- orthorhombic V2TaMoO8 in Cmmm, #65, uniaxially strained by -2.25% along [100], zero transverse strain: SevenNet-l3i5 (machine-learned potential) strain energy per atom 12.08 meV per atom, tension-positive uniaxial stress -8.981 GPa
- rhombohedral In2Ga3P5 in R3m, #160: PET-OMat-S (machine-learned potential) heat of formation -0.31 eV/atom
- monoclinic CdNi3O4 in C2/m, #12, [100], [001] shear strain component = +0.75%: DFT-PBE magnetization M 0.00 μB per atom
- B2 nickel monoaluminide in Pm-3m, #221, P = 1.5 GPa: MACE-MPA-0 (machine-learned potential) (remark: without LO-TO splitting) highest optical phonon frequency at Γ 281 cm^-1